HSE06 hybrid DFT gives a Cu-on-Pb substitution (CuPb) in PbO (space group I4/m, no. 87) (1 in 12) (remark: doubtful: it includes the strain energy of another functional's geometry) an energy of substitution of 1.12 eV.

r²SCAN-L gives a P-on-Se substitution (PSe) (5-fold site) in SrYAgSe3 (space group Cmcm, no. 63) (1 in 18) (remark: doubtful: it includes the strain energy of another functional's geometry) an energy of substitution of 2.42 eV.

DFT (PBEsol) gives a Cl-on-Te substitution (ClTe) (next to 2 Ba, 1 Ca and 3 Sr) in ordered Ba0.25Sr0.5Ca0.25Te (space group P2/m, no. 10) (1 in 16) an energy of substitution of -0.50 eV.

HSE06 hybrid DFT predicts that a Sc-on-Ba substitution (ScBa) in Ba2MgTeO6 (space group Fm-3m, no. 225) (1 in 8) (remark: doubtful: it includes the strain energy of another functional's geometry) has an energy of substitution of 2.12 eV.

rVV10 gives Cr substituting for W (site 4 of 4) in W2SSe3 (space group P3m1) (1 in 12) an energy of substitution of 0.29 eV.

DFT-LDA gives Tl substituting for Hg in CdHgTe2 (space group P3m1) (1 in 9) (remark: doubtful) an energy of substitution of 0.46 eV.

r2SCAN meta-GGA predicts that a Ga-on-Si substitution (GaSi) (next to 3 Ni and 6 Ti) in TiNiSi (space group P-62m, no. 189) (1 in 9) has an energy of substitution of 1.04 eV.

DFT (PBEsol) predicts that a Sb-on-Sn substitution (SbSn) in AuSnBi (space group P3m1, no. 156) (1 in 9) has an energy of substitution of 0.03 eV.